Simulation summary

According to DFT (PBEsol), HfSn3Se8 (R-3m) has a lattice parameter a of 7.659 Å and a c-axis length of 18.48 Å.
At the r2SCAN+rVV10 level, a 2D form of GeO (#129) (layer count 2) shows a cleaving energy of 0.65 J m-2.